The recoil ejection of F from the surface of Si(111), with one Cl on each top Si atom, then modified (Cl replaced by F: 0.9 per nm²) (kick along the outward normal to the F atom, which has 1 F-Si bond to the surface and lies 0.46 Å below the highest atom, 1.15 nm² cell at 0 K, one trajectory after a recoil of 6.7 eV) was studied in r2SCAN molecular dynamics, where its height gained by the fluorine atom after 6.87 fs equals 0.53 Å, its height gained by the fluorine atom after 15.3 fs equals 1.06 Å, its height gained by the fluorine atom after 24.22 fs equals 1.50 Å, its height gained by the fluorine atom after 37.98 fs equals 2.03 Å, its height gained by the fluorine atom after 55.1 fs equals 2.56 Å and its height gained by the fluorine atom after 71.22 fs equals 3.00 Å.

a 6-layer stack of MoS2 in AbA BcB AbA CaC AbA BcB stacking (sites lettered from the bottom, anions in capitals) was studied in optB86b-vdW (remark: not checked against measurements), where its site-averaged electrostatic potential difference φ_2 − φ_1 (layers indexed bottom to top) equals -48.5 mV, its site-averaged electrostatic potential difference φ_3 − φ_2 (layers indexed bottom to top) equals 57.9 mV, its site-averaged electrostatic potential difference φ_4 − φ_3 (layers indexed bottom to top) equals 58.3 mV, its site-averaged electrostatic potential difference φ_5 − φ_4 (layers indexed bottom to top) equals -58.4 mV and its site-averaged electrostatic potential difference φ_6 − φ_5 (layers indexed bottom to top) equals -66.5 mV.

gaseous Zn(NH2)2 (name: diamidozinc) was studied in binary-encounter-Bethe (BEB) theory on G0W0 levels//ωB97X-D3(BJ) (remark: not checked against measurements), where its electron kinetic energy at the ionisation cross-section peak (E_peak) equals 88 eV.

the Si-N hydrolysis reaction, assisted by H2PO4⁻, in aqueous etching of silicon nitride (modeled as a SiF3-N(SiH3)2 cluster) (1 M etchant, 3 more waters treated explicitly, associative channel) was studied in ωB97M-V/C-PCM//B3LYP-D4 (remark: this method missed its lab check; another of the molecules may react from a side branch more easily; another path, with a much lower barrier, may be taken instead; ωB97M-V's Si-N barriers are far below those from measured etch rates), where its Gibbs energy of activation at 25 °C taken as the largest increase from the reactants or any preceding minimum equals 42.1 kJ/mol and its per-bond log10 TST rate (rate in s⁻¹) for 1 M etchant at T = 25 °C equals 5.4.

Within HSE06, Al on Sn's site in rutile SnO2 (P42/mnm) (net spin 1 μB at charge 0 and 0 μB at charge -1) (remark: from an extrapolated curve; such values missed their lab check) is found to have an energy released on relaxing charge state 0 from the equilibrium geometry of charge state -1 to its own of 1.04 eV and a Huang–Rhys S of the final charge state 0 after a vertical transition at the geometry of charge state -1 of 29.

Within r2SCAN+rVV10, a surface Hf atom (bonded to 5 O, and to F of the adsorbate; 0.9 Å below the adsorbate-free surface's top heavy atom) beside intact adsorbed SF6 on bare monoclinic HfO2(001) (coverage 0.95 per nm²) (remark: the surface is metastable, as it has a lower form) is found to have a distance from Hf to its nearest bonded O neighbour of 1.96 Å, a longest Hf–O bond of 2.26 Å and a Hf–F bond length to the adsorbate of 2.47 Å.

A recoiling Al atom in AlN (P63mc) (wurtzite structure, bonded to 4 N, 192-atom cell at 0 K, kicked about 3° off [10-10], 59° from pointing at a bonded neighbour, on a line that passes 0.5 Å from the N atom 3.6 Å ahead, one trajectory after a recoil of 97.2 eV) was studied in PBEsol on r2SCAN geometries (remark: not checked against measurements), where its total formation energy of the relaxed residual defects equals 10.87 eV.

An added O atom (bonded to 1 H at 0.96 Å, 1 Ga at 1.89 Å and 1 Al at 1.96 Å; 0.9 Å into the amorphous Al2SiO5 from the interface at the Ga face (0001) of GaN) at a Ga dangling bond (backed by three N) with added OH (charge 0; 0.2 Å into the amorphous Al2SiO5 from the interface at the Ga face (0001) of GaN) in a stack of Al2SiO5 on (0001) GaN was studied in r2SCAN ΔSCF on HSE06 geometries (remark: atoms' shifts narrowly missed their lab check; one small model of the interface), where its E_B − ⟨E_B⟩ for O 1s (average taken inside the amorphous Al2SiO5 without the defect) equals 0.05 eV.

SiClN(CH3)2* → SiN(CH3)2* + Cl* on Co/Si-terminated CoSi2(110) was studied in r2SCAN+rVV10//rev-vdW-DF2 (remark: not checked against measurements), where its ΔE of reaction with adsorbates at infinite separation equals -0.46 eV.

Within TASK, a complex of one oxygen vacancy and 2 hydrogen atoms near the interface of HfO2 on GaN(0001) (interface 1, GaN (0001) (Ga face)/amorphous HfO2, d = 0.8 Å into the HfO2) (remark: one site in one model; includes a wider rearrangement of the stack; the same calculation in HSE06 missed its lab check) is found to have a (+2/0) charge transition level above the VBM of GaN of 2.03 eV.

Within HSE06 on r2SCAN geometries, BAs (F-43m) with Mg on 3.12% of the B sites (1.1×10²¹ cm⁻³) (periodic array of neutral dopants, at the undoped r2SCAN lattice, no spin-orbit coupling) (remark: not checked against measurements) is found to have a doping shift ΔE_v of the lowest-energy component of the split VB edge of -0.951 eV, a SW of the lowest VBM sublevel of 16 %, a valence band edge shift due to doping (second split component from the bottom) of 0.279 eV and a share of the valence-band-edge spectral weight in the second-lowest split level of 81 %.

P hopping between interstitial positions in IrO2 (iridium oxide) (P42/mnm) was studied in r2SCAN+rVV10 on rescaled r2SCAN geometries (remark: not checked against measurements; reaching this path from the most stable site may cost more), where its E_m along [001] (no ZPE) equals 2.31 eV and its E_m along [001] (incl. r2SCAN ZPE) equals 2.24 eV.

Randomly distributed substitutional Ti on Al sites in Al3Ti (titanium trialuminide) (I4/mmm) (D022 lattice, 8% of Al sites (6.2 per 100 sites overall), SCF started from a ferromagnetic guess) was studied in PBEsol (remark: relaxed without spin), where its density of states at the Fermi level equals 0.58 states/(eV atom).

Within r2SCAN+rVV10, polar orthorhombic (Pca21) ZrO2 with Sc on 12.5% of the cation sites and compensating vacancies on 3.12% of the O sites ((111) film at 0% biaxial strain, one quasi-random Zr28Sc4O62 cell, single domain, axis 1 the long one and 3 along the polarization as counted from fluorite) (remark: the polar phase is strongly distorted; functionals disagree widely) is found to have an electronic (clamped-ion) part of the piezoelectric coefficient e33 of 0.51 C/m2 and an internal-strain term of e33 of -0.64 C/m2.

Within r2SCAN+rVV10//rev-vdW-DF2, the reaction CoCp(CO)2(g) + 2 Al(C2H5)3(g) → CoAl(s) + AlCp(g) + 4 C2H4(g) + 2 C2H6(g) + 2 CO(g) + H2(g) (remark: this method missed its lab check, putting depositions too far uphill) is found to have a ΔE_elec of reaction of 3.90 eV, a reaction free energy at 200 °C with each gas at 1 bar of -0.91 eV, a reaction free energy at 300 °C with each gas at 1 bar of -1.80 eV and a reaction free energy at 400 °C with each gas at 1 bar of -2.67 eV.

O_i near the Al2O3/4H-SiC(0001) interface (depth 0.5 Å in the amorphous Al2O3 from interface 2 with the C-face (000-1) 4H-SiC, bonds to 3 Al when charged 0, to 4 Al when charged -2) was studied in TASK (remark: one site in one model; includes a wider rearrangement of the stack; the defect moves or rebonds away from this site; not converged with the cell's size; its depth differs with its charge; the same calculation in HSE06 missed its lab check), where its E_t − E_v (0/-2), 4H-SiC equals 0.51 eV.